LDA (VWN) run on ScGaO3 (space group R-3, rhombohedral) (remark: doubtful: it includes the strain energy of another functional's geometry) finished: energy of mixing ΔE_mix (reference states: Sc2O3 and Ga2O3, both in space group R-3) = 30.27 meV atom⁻¹
SCAN run on ScGa3O6 (space group R3, rhombohedral) (remark: doubtful: it includes the strain energy of another functional's geometry) finished: energy of mixing ΔE_mix (reference states: Sc2O3 and Ga2O3, both in space group R-3) = 34.04 meV atom⁻¹